First-principles data

monoclinic gallia (space group C2/m, No. 12), β-Ga2O3 type, a > c > b, monoclinic angle 104°, pure shear stress on the (001) plane in the [010] direction by r²SCAN → elastic strain energy per atom at a shear strain of 1.4% 0.3 meV atom⁻¹, elastic strain energy per atom at a shear strain of 3.5% 2.0 meV atom⁻¹, elastic strain energy per atom at a shear strain of 7% 7.9 meV atom⁻¹, elastic strain energy per atom at a shear strain of 8.8% 12.0 meV atom⁻¹, elastic strain energy per atom at a shear strain of 9.4% 13.8 meV atom⁻¹, elastic strain energy per atom at a shear strain of 10.5% 16.4 meV atom⁻¹